First-principles data

At the HSE06 level, Tc_Si in beta-Si3N4 (P63/m, hexagonal) (net spin 2 μB at charge +1 and 1 μB at charge 0) shows a (0/+1) CTL above the VBM of 1.67 eV and a (0/+1) CTL below the CBM of 4.09 eV.